Computed values

TaW3S7Se in P3m1 was studied in PBE+D3(BJ), where its a-axis length equals 3.206 angstrom and its c-axis lattice parameter equals 24.25 angstrom. Within PBEsol, Ge_{In} in chalcopyrite copper indium diselenide (1 in 8) is found to have an a-axis length of 5.765 angstrom, a c-axis lattice parameter of 11.56 angstrom, an avg. dopant–NN distance (4 neighbors) of 2.570 angstrom and an atomic volume change ΔΩ/Ω_0 of -0.462 %. V_{Mo}⁰ in tungsten molybdenum silicide (WMoSi4) in C2/m (36-atom cell) was studied in PBEsol, where its electronic density of states near the Fermi level (within about 0.4 eV) equals 0.135 states/eV per atom. A sheet of I-Cu2WS4 in I-42m (1 layer) was studied in LDA, where its theoretical minimum direct energy gap equals 1.993 eV. A two-dimensional (2D) nanosheet of Ga8SeS7 was studied in PBEsol, where its mean NN distance equals 2.354 angstrom, its thickness excluding van der Waals radii equals 4.802 angstrom, its a-axis length equals 7.210 angstrom, its mean interatomic distance between sulfur and its 3 nearest neighbouring atoms equals 2.349 angstrom and its mean interatomic distance between selenium and its 3 nearest neighbouring atoms equals 2.446 angstrom. Within PBE, SnSiO4 in P2_1 is found to have a formation energy from the elements of -2.04 eV atom⁻¹. Ga5AlN6 in R3 was studied in vdW-DF-C09, where its theoretical widest DOS gap near the Fermi level E_F equals 2.314 eV and its theoretical electronic gap between occupied and empty levels equals 2.314 eV. Within PBE, In2PAs in P2_13 is found to have a cell volume per atom of 25.4 Å³ per atom. Al2B2PN3 in Fmm2 was studied in PET-OMat-S (machine-learned potential) (remark: doubtful: the cell and its end members may not have kept one structure), where its mixing enthalpy with respect to P-4m2 AlBN2 and P-4m2 AlBP2 equals 263.0 meV atom⁻¹. Within PBE, AlNbTa2CN3 in Pmm2 is found to have a cell volume per atom of 10.5 Å³ per atom. Within PBEsol, the (11-20) surface of AuAlO2 in R-3m (7.2 Å film) is found to have an electron affinity (EA) of 3.93 eV. the (11-20) Al3GaN3P surface in P3m1 (5.0 Å film) was studied in PBE, where its specific surface energy equals 1.11 J/m^2. Within revPBE, YInSi2O7 in C2 is found to have a theoretical band gap E_g of 3.88 eV. GeScBiTe4 in I-4m2 was studied in PBEsol, where its maximum phonon frequency at Γ (simulation cell) equals 218.5 cm-1. Ge2ZrTiO8 in P2 was studied in PBE, where its density equals 4.746 g/cm3, its mean NN distance equals 1.930 angstrom, its a-axis length equals 5.423 angstrom, its unit-cell parameter b equals 5.438 angstrom, its c-axis lattice parameter equals 5.584 angstrom and its angle β between the conventional lattice vectors a and c equals 118.8 deg. P_{S} (next to 1 Nb and 2 W) in a sheet of niobium tungsten sulfide (NbWS4) (12.5% P) was studied in GFN1-xTB (tight binding), where its electronic density of states near the Fermi level (within about 0.4 eV) equals 0.716 states/eV per atom. Within PW91, a neutral P vacancy in Ga2PAs in Cm (under -0.75% of biaxial strain in the (11-20) plane ({110} on the underlying cubic axes), 36-atom cell, from the pure elements) (remark: doubtful: it includes the strain energy of another functional's geometry) is found to have a formation energy E_f of 2.72 eV. Within PBEsol, V_{Si}⁰ (site 2 of 5) in SnSi5C4Ge2 in P1 (24-atom cell, from the pure elements) (remark: doubtful) is found to have a formation energy E_f of -0.37 eV. Al3PAsSb in P3m1 was studied in LDA, where its c13 equals 37.41 GPa, its c33 equals 141.0 GPa, its c44 equals 33.28 GPa, its isotropic Poisson ratio (VRH) equals 0.270 and its empirically estimated Vickers hardness equals 5.809 GPa. Within PET-OMat-S (machine-learned potential), the (11-20) AlGaSbAs surface in R3m (6.3 Å film) is found to have a specific surface energy of 0.55 J/m^2. The (11-20) surface of Mg2SSe in R3m (4.1 Å film) was studied in SevenNet-l3i5+D3(BJ) (machine-learned potential), where its specific surface energy equals 0.62 J/m^2. Within HSE03, the (11-20) Al5PAs4 surface in R3m (6.0 Å film) is found to have a theoretical band gap E_g of 0.77 eV. Within PBE, V_{N}⁰ (next to 2 In and 4 Sc) in scandium indium nitride (Sc2InN3) in C2/m (36-atom cell, from the pure elements) (remark: doubtful: it includes the strain energy of another functional's geometry) is found to have a formation energy E_f of 2.40 eV. Within PET-MAD-S 1.6 (machine-learned potential), Al_{Si} in SnSiC2 in R3m (1 in 7) is found to have a substitutional energy of 0.40 eV.